[GGA-PBEsol] FeAl4 (space group I4/m): density = 3.939 g/cm³, mean distance to the nearest neighbour = 2.625 Å, lattice constant a = 6.137 Å, lattice constant c = 3.666 Å, mean distance from the Fe site to its 12 nearest neighbours = 2.677 Å
[r²SCAN] Hf3Ta2AlC2 (space group P3m1): density = 12.23 g/cm³, mean distance to the nearest neighbour = 2.414 Å, lattice constant a = 3.168 Å, lattice constant c = 14.82 Å, mean distance from the Hf site to its first shell of neighbours = 2.863 Å